Computed values

According to r2SCAN, the (1 1 $\bar{1}$) face of Fe1 O4 Ru1 (P2$_{1}$/c) (0.75 O (out of O) termination above FeRuO$_{2}$, from the bulk band edges) has an electron affinity of 5.82 eV. According to r2SCAN+rVV10, a chemically disordered alloy of InGaAs (In content 75.6%) (F$\bar{4}$3m) has a volume of 26.7 Å³ per atom. At the HSE06 level, the (100) surface of InAl4S7 (Pmn21) (ending in InS over AlS2, from the bulk band edges) shows an electron affinity of 5.02 eV. According to r2SCAN+U, the (1-12) surface of Sr6MnIn(BO3)6 (P-1) (ending in O over O, 2 O, B and Sr) has an outer atoms move out from slab middle (O) of -0.37 Å. At the r2SCAN+rVV10 with HSE06 band edges level, ordered Mg$_{0.25}$Hg$_{0.75}$S (P$\bar{4}$3m) shows a p type limit above valence band of 0.27 eV and a n type limit below conduction band of -0.46 eV. At the HSE06 level, a H interstitial complexed with a Ti vacancy (H$_\text{i}$–V$_\text{Ti}$) in rutile titania (P4$_{2}$/mnm) (remark: sensitive to the host's soft mode; the host may rearrange around v_Ti–H_i(+1); the host may rearrange around v_Ti(0)) shows a binding energy (positive if they attract) (v_Ti(0) + H_i(+1) → v_Ti–H_i(+1)) of 0.39 eV. At the HSE06 level, substitutional N on the O site (N$_\text{O}$) in C$_{19}$H$_{13}$BrO$_{3}$S (P$\bar{1}$) (site 2i at 0.28 0.72 0.01) shows a transition level above valence band (0/-1) of 1.50 eV and a transition level below conduction band (0/-1) of 2.02 eV. At the r2SCAN level, a chemically disordered alloy of SrHf$_{0.75}$Zr$_{0.25}$O$_{3}$ (I4/mcm) (remark: The cell didn't keep the structure that is given, since the atoms of one kind of site moved 0.34 Å together, so its values are those of a distorted form) shows a mean lengths of the given structures bonds (Hf–O) of 2.08 Å and a mean lengths of the given structures bonds (Zr–O) of 2.09 Å.